Computed values

beta-gallium(III) oxide, Cr_Ga center, charge +1, spin 1, on the Ga site with 6 O at a mean 2.00 Å, about Cs symmetry, nucleus: Ga with 4 O at 1.83 to 1.86 Å, 3.33 Å from the atom with the most spin, mean of 2 alike by DD-PBE0 on HSE06 geometries (remark: the isotropic part lacks core polarization) -> isotropic hyperfine parameter a(⁶⁹Ga) 17.2 MHz, ⁶⁹Ga anisotropic hyperfine parameter b (A∥ = a + 2b) 1.27 MHz